According to transition-state theory on r2SCAN+rVV10, a lone copper adatom at an A step on Cu(111) whose edge has bismuth in every second site (remark: this method missed its lab check on barriers; the adatom is metastable, as it's lower once it enters or rearranges the surface; the added element's arrangement is assumed) has a jump rate per path parallel to the step at its foot, 25 °C of 1.7e+08 s⁻¹, a jump rate per path parallel to the step at its foot, 100 °C of 1.2e+09 s⁻¹, a jump rate per path parallel to the step at its foot, 250 °C of 1.1e+10 s⁻¹ and a jump rate per path parallel to the step at its foot, 400 °C of 4e+10 s⁻¹.